As1 S2 in P2₁, monoclinic / strained cells' levels (r2SCAN, without spin-orbit coupling) / electrons' deformation potential: 2.4 eV
As2 Mg1 in I4₁22, tetragonal / strained cells' levels (r2SCAN, without spin-orbit coupling) / electrons' deformation potential: 1.7 eV
In6 Mo1 O12 in R3̄, rhombohedral / strained cells' levels (r2SCAN, without spin-orbit coupling) / electrons' deformation potential: 1.4 eV
ZnSb2O4 in P42/mbc / strained cells' levels (r2SCAN, without spin-orbit coupling) / electrons' deformation potential: 2.9 eV
As3 Ge2 Mg2 P1 in C2, monoclinic / strained cells' levels (r2SCAN, without spin-orbit coupling) / electrons' deformation potential: 4.3 eV
Zn2Si2BiAs3 in C2 / strained cells' levels (r2SCAN, without spin-orbit coupling) / electrons' deformation potential: 5.7 eV
Cu2 Hg1 S2 Si1 Te2 in C2, monoclinic / strained cells' levels (r2SCAN, without spin-orbit coupling) / electrons' deformation potential: 5.3 eV
Cu2 Ge1 S3 Te1 Zn1 in P1, triclinic, temperature: 600, bands: hse06, carriers: electrons, doping: 19 / strained cells' levels (r2SCAN, without spin-orbit coupling) / electrons' deformation potential: 5.7 eV
pyrite-type CdS₂, temperature: 900, bands: hse06, carriers: electrons, doping: 19 / strained cells' levels (r2SCAN, without spin-orbit coupling) / electrons' deformation potential: 3.1 eV
Ag1 Al1 Hg2 Se4 in I4̄2m, tetragonal / strained cells' levels (r2SCAN, without spin-orbit coupling) / electrons' deformation potential: 4.7 eV
Al2 Ge2 O7 in C2/c, monoclinic / strained cells' levels (r2SCAN, without spin-orbit coupling) / electrons' deformation potential: 4.6 eV
La2 Se4 Sr1 in I4̄2d, tetragonal / strained cells' levels (r2SCAN, without spin-orbit coupling) / electrons' deformation potential: 1.8 eV
Cu2 Ge1 S4 Sr1 in I4̄2m, tetragonal / strained cells' levels (r2SCAN, without spin-orbit coupling) / electrons' deformation potential: 0.8 eV
O12 Te1 W3 in P1, triclinic / strained cells' levels (r2SCAN, without spin-orbit coupling) / electrons' deformation potential: 2.1 eV
SrBi2Te4 in R-3m, temperature: 600, bands: hse06, carriers: electrons, doping: 19 / strained cells' levels (r2SCAN, without spin-orbit coupling) / electrons' deformation potential: 3.4 eV
Mo1 O6 Sc2 in P4₂/mnm, tetragonal / strained cells' levels (r2SCAN, without spin-orbit coupling) / electrons' deformation potential: 1.0 eV
F1 Na3 Te1 in Pm3̄m, cubic, temperature: 900, bands: hse06, carriers: electrons, doping: 19 / strained cells' levels (r2SCAN, without spin-orbit coupling) / electrons' deformation potential: 4.5 eV
ordered Ga₀.₅Al₀.₅Sb in R3m, rhombohedral / strained cells' levels (r2SCAN, without spin-orbit coupling) / electrons' deformation potential: 5.5 eV
zircon-type LaVO₄ / strained cells' levels (r2SCAN, without spin-orbit coupling) / electrons' deformation potential: 0.9 eV
chalcopyrite AgGaTe₂, temperature: 300, bands: hse06, carriers: electrons, doping: 19 / strained cells' levels (r2SCAN, without spin-orbit coupling) / electrons' deformation potential: 6.5 eV
chalcopyrite MgSnP₂, temperature: 900, bands: hse06, carriers: electrons, doping: 19 / strained cells' levels (r2SCAN, without spin-orbit coupling) / electrons' deformation potential: 4.1 eV
Al2 N2 O3 Si1 Sr1 in P2₁2₁2₁, orthorhombic / strained cells' levels (r2SCAN, without spin-orbit coupling) / electrons' deformation potential: 4.3 eV
ordered Cd₀.₂Zn₀.₈Se in I4̄m2, tetragonal / strained cells' levels (r2SCAN, without spin-orbit coupling) / electrons' deformation potential: 5.7 eV
melilite-type Sr₂ZnGe₂O₇ / strained cells' levels (r2SCAN, without spin-orbit coupling) / electrons' deformation potential: 2.2 eV
SiTe2 in C2/c, temperature: 600, bands: hse06, carriers: electrons, doping: 19 / strained cells' levels (r2SCAN, without spin-orbit coupling) / electrons' deformation potential: 0.4 eV
Ca1 P2 Zn2 in P3̄m1, trigonal / strained cells' levels (r2SCAN, without spin-orbit coupling) / electrons' deformation potential: 4.3 eV
Ge1 In1 Te3 in P3̄1m, trigonal / strained cells' levels (r2SCAN, without spin-orbit coupling) / electrons' deformation potential: 2.4 eV
Cd2TeSe in R3m / strained cells' levels (r2SCAN, without spin-orbit coupling) / electrons' deformation potential: 3.9 eV
Be1 Se2 Zn1 in I4̄2d, tetragonal / strained cells' levels (r2SCAN, without spin-orbit coupling) / electrons' deformation potential: 5.1 eV
Ag2 Cd1 S3 Se1 Si1 in Cm, monoclinic / strained cells' levels (r2SCAN, without spin-orbit coupling) / electrons' deformation potential: 5.3 eV
Cu2MgSiS4 in Pmn21 / strained cells' levels (r2SCAN, without spin-orbit coupling) / electrons' deformation potential: 5.5 eV
α-BiTaO₄, temperature: 600, bands: hse06, carriers: electrons, doping: 19 / strained cells' levels (r2SCAN, without spin-orbit coupling) / electrons' deformation potential: 1.6 eV